We ran PBEsol on HfRuP [P-62m] (-1% equibiaxial strain in (11-20)) and found that its density of states within about 0.2 eV of the Fermi energy is 0.581 states/eV per atom, its strain-induced change in total energy is 3.736 meV/atom and its average of the two in-plane principal stresses (tension taken as positive) is -4.172 GPa.

When HgZn4S5 [I-4m2] is calculated with PET-MAD-S 1.6 (machine-learned potential) (remark: without LO-TO splitting), the highest phonon wavenumber at q = 0 (without LO–TO splitting) is 318 cm^-1.

We ran rSCAN on In4GaBP6 [Cm] (remark: doubtful: it includes the strain energy of another functional's geometry) and found that its ΔE_f is -0.22 eV atom⁻¹.

When InGaZnO4 [R3m] (+2% biaxial strain in the (0001) plane, other dimensions held) is calculated with PBEsol, the strain-induced change in total energy is 10.13 meV/atom and the average of the two in-plane principal stresses (tension taken as positive) is 6.982 GPa.

When TaNb3Sb4 [C2] is calculated with LDA (remark: doubtful: it includes the strain energy of another functional's geometry), the ΔE_f is -0.19 eV atom⁻¹.

When K2SnSe3 [P-1] is calculated with mBJ, the m_h* (harmonic average over directions) is 1.212 m_0.

We ran MACE-MPA-0 (machine-learned potential) on AuInSe2 [P3m1] and found that its Voigt–Reuss–Hill shear modulus is 4.35 GPa, its modulus of elasticity (Hill average) is 12.41 GPa, its elastic stiffness coefficient c11 is 65.41 GPa, its elastic stiffness coefficient c12 is 51.43 GPa, its elastic stiffness coefficient c13 is 11.56 GPa and its elastic stiffness coefficient c33 is 27.60 GPa.

We ran LDA on YN [P-6m2] (remark: doubtful: it includes the strain energy of another functional's geometry) and found that its ΔE_f is -1.63 eV atom⁻¹. Measurements on YN (fcc, Fm-3m) find a formation enthalpy of -71.5 kcal/mol (298 K).

When CoPtSi2 [P4mm] is calculated with PBEsol, the volume per atom is 12.7 Å^3/atom.

We ran PBE on Cs4SnPI3 [P-6m2] (+1% axial strain in the [0001] direction) and found that its volume per atom is 58.8 Å^3/atom.

When CeZr [R-3m] (+0.5% equibiaxial strain in (0001)) is calculated with RPBE, the density of states within about 0.2 eV of the Fermi energy is 2.293 states/eV per atom and the average Fermi velocity is 2.767 10⁵ m/s.

We ran SevenNet-0 (machine-learned potential) on A15 Zr3Sn and found that its frequency of the lowest Γ-point optical mode (negative values denote imaginary frequencies) is 57.36 cm^-1.

We ran MACE-MPA-0 (machine-learned potential) on orthorhombic BaTiO3 (uniaxially strained by +4.5% along [100], zero transverse strain) and found that its strain-induced change in total energy is 18.77 meV/atom and its uniaxial stress (tension positive) is 9.136 GPa.

We ran SCAN on PtNi5 [Pmmm] (-3% axial strain in the [001] direction) and found that its net magnetization is 0.72 μB/atom.

When Mg2GeO2Se2 [Cm] (-1.5% axial strain in the [010] direction) is calculated with PBEsol, the longest center-to-vertex distance in the Mg coordination polyhedron is 2.133 Å and the mean transverse normal strain is 0.176 %.

We ran PBEsol on TiW4Ru5 [P4/mmm] and found that its density of states within about 0.2 eV of the Fermi energy is 0.846 states/eV per atom.